Computed values

amorphous InGaZnO4 quenched at 3 K/ps, O atom (bonded to 1 In, 1 Ga and 1 Zn; to 2 Ga and 1 Zn without the defect; 2.72 Å from the defect) at an O vacancy holding two H (charge +2; as one H on metal and a hydroxyl; the missing O was bonded to 1 In, 1 Ga and 1 Zn; nearest metals In at 2.0 Å, Ga at 2.0 Å, Zn at 2.5 Å, Zn at 2.9 Å and Ga at 2.9 Å) / LAK on r²SCAN geometries (remark: such values missed their lab check; a learned potential made the glass) / ¹⁷O C_Q 5.31 MHz